r2SCAN meta-GGA predicts that F on O's site in amorphous In-Ga-Zn oxide (In:Ga:Zn = 1:3:6) (Fermi level at the conduction band minimum, against ½F2 and ½O2) (remark: a learned potential made the glass; not checked against measurements) has a site-to-site variation (standard deviation) of ΔHf for the defect with charge +1 of 0.25 eV.
r2SCAN+rVV10 gives the reaction SiH3CH3(g) → SiH2CH3* + H* (dissociative adsorption) at the two atoms of one dimer (bare Si and bare Si) on otherwise Br-covered Si(001)-2×1 (2.36 nm² cell) a R(Si-Si) in the transition-state geometry, new bond of 2.87 Å, a TS distance between the H and Si atoms that become bonded of 1.56 Å, a transition-state interatomic distance of the Si–H bond broken in the reaction of 1.85 Å and a νi(TS), lower bound of 202 1/cm.
ωB97M-V/C-PCM//B3LYP-D4 gives Si–H bond scission in Si(OH)₂F-H by F⁻(aq) (3 additional explicit H₂O, etchant at 1 mol L⁻¹, associative reaction path) (remark: this method missed its lab check) an overall free-energy barrier ΔG‡ (25 °C, largest climb from the reactants or any earlier minimum) of 75.9 kJ/mol and a log10 of the reaction rate per bond in 1/s from the Eyring equation at 25 °C with 1 M etchant of -0.5.
PBEsol ΔSCF on r2SCAN+rVV10 geometries gives a Cl atom (in Cl3Si; bonded to Si; one of 3 alike) of reacted SiCl4 (split into Cl3Si (on O) and Cl (on Si)) on amorphous SiO2 with 4.1 Si-CH3 per nm² (coverage 0.69 per nm²) (remark: not checked against measurements; one small patch, and a learned potential made the glass; other products may be lower) a Cl 2p3/2 CLS vs. Si-bonded Cl in gas-phase SiCl₄ of -1.41 eV.
r2SCAN meta-GGA gives an O atom (bonded to 2 In, 1 Ga and 1 Zn; 3.14 Å from the defect) at interstitial H (charge -1; as a hydroxyl; nearest metals Ga at 2.5 Å, Ga at 2.6 Å, Zn at 2.6 Å, Ga at 2.8 Å and Zn at 2.9 Å) in melt-quenched amorphous InGaZnO₄ (quench rate 270 K/ps) (remark: not checked against measurements; a learned potential made the glass; it may ionize in a larger cell; metals trap two of the electrons, and in HSE06 such forms are almost never as stable as charge +1; without the cell's charged background, about 0.2 eV higher per unit of positive charge; with the core hole its sign may differ) an initial-state contribution to the O 1s binding energy shift from the average over O atoms in the defect-free film of 0.39 eV and an O 1s BE shift (initial state only, same atom, defective minus pristine) of 0.17 eV.
RPBE//rev-vdW-DF2 predicts that CHCHCHC adsorbed on Ru/Si-terminated CsCl-type RuSi(110) (remark: the same calculation in rev-vdW-DF2 missed its lab check) has a formation energy ΔEf with respect to gaseous CH₄ and H₂ of 6.62 eV.
r2SCAN-D4//ωB97X-D3(BJ) predicts that the gas-phase dissociative ionization e⁻ + Ni(NMe2) → Ni⁺ + NMe2 + 2 e⁻ (remark: not checked against measurements; the double hybrid and the other functionals disagree) has a thermochemical reaction threshold ΔE(0 K) of 10.63 eV.
r2SCAN on HSE06 geometries predicts that a nitrogen antisite on the gallium site in wurtzite gallium nitride (-1 charge state, S = 1/2, symmetry close to Cs) has an integrated spin density summed over all Ga sites of 0.09 electrons and an integrated spin density summed over all N sites of 0.91 electrons.
RPBE//rev-vdW-DF2 predicts that Ru(cyclo[CH2CHCHCHCHCH])(CO)3 adsorbed on Ru(0001) precovered with 7.5 CO per nm² (periodic surface cell of 1.59 square nanometres) (remark: the same calculation in rev-vdW-DF2 missed its lab check on clean surfaces; an adsorbed state may be short-lived; it binds differently on the clean surface) has a shift in adsorption energy vs. the clean surface (positive if weaker) of 2.00 eV.
PBE0-D3(BJ)//ωB97X-D3(BJ) predicts that gaseous Mo(OMe)3 (name: trimethoxomolybdenum) (remark: not checked against measurements; a ground state's spin is unsure) has an adiabatic ionisation energy of 6.60 eV.
r2SCAN on r2SCAN+rVV10 geometries predicts that a free-standing (001) film of 6 cation layers cut from tetragonal (P42/nmc) HfO2 (indexed on a 3.6 × 3.6 × 5.2 Å cell, with 2 × (O added as a peroxide) on each face per 25 Å² cell) (remark: not checked against measurements) has a parent-crystal ΔE vs. bulk monoclinic (P21/c) of 147.5 meV per cation.
r2SCAN+rVV10 predicts that a threefold-coordinated N with a dangling bond (bonded to three Ga) near the Al₂O₃/Al₀.₂₅Ga₀.₇₅N(0001) interface (1.0 Å into the Al0.25Ga0.75N from interface 2, the N face, (000-1), of Al0.25Ga0.75N against Al2O3, total charge 0, reaction: N• + H2 → N-H + H) (remark: one path at one site in one model; a doubtful saddle; no saddle lies above both ends; not checked against measurements) has a reverse barrier of 0.53 eV.
scalar-relativistic LDA gives a neutral Xe atom interacting with a neutral Pt atom in vacuum (lowest-energy state found, with respect to the isolated atoms) (remark: not checked against measurements; lacks spin-orbit coupling, which matters here) a pair potential V(r) at r = 2 Å of 0.851 eV, a pair potential V(r) at r = 2.2 Å of -1.112 eV and a pair potential V(r) at r = 2.4 Å of -1.487 eV.
LAK ΔSCF on r2SCAN geometries gives a Ga atom (with a share of the trapped electrons; neighbours O at 1.85, 1.88 and 1.93 Å; nearest metal In at 2.56 Å; 4.25 Å from the defect) at interstitial H (charge -1; as a hydroxyl; nearest metals In at 2.7 Å, In at 2.7 Å, In at 2.7 Å, Ga at 2.8 Å and In at 3.2 Å) in a-In-Ga-O (cation ratio In:Ga = 3:1) (remark: not checked against measurements; a learned potential made the glass; metals trap two of the electrons, and in HSE06 such forms are almost never as stable as charge +1; includes a lasting rearrangement of the glass; without the cell's charged background, about 0.2 eV higher per unit of positive charge) a core-electron binding energy shift ΔCEBE of Ga 2p from the Ga mean in the defect-free film of -0.21 eV.
ωB97X-D3(BJ) predicts that gaseous WMe4⁺ (doublet, cation of: tetramethyltungsten) has a W partial atomic charge (Hirshfeld) of 0.78 e, a Hirshfeld charge q(CH3) of each methyl ligand of 0.05 e, an integrated spin density on the W atom (Hirshfeld partitioning) of 0.82 and a Hirshfeld Nα − Nβ for each methyl ligand of 0.04.
PBEsol ΔSCF on r2SCAN+rVV10 geometries gives a Cl atom (bonded to 3 Mo of the surface; one of 2 alike) of the adsorbed product of the step MoCl4* → MoCl3* + Cl* (earlier: MoCl5 dissociates at its bond to Cl) on uncovered (110) face of molybdenum (surface coverage 0.89 nm⁻²) (remark: not checked against measurements; the product may have lower forms) a Cl 2p3/2 core-electron binding energy shift (ΔCEBE) relative to Cl bound to H in an isolated HCl molecule once the adsorbate-free substrate's work function is added of -3.28 eV.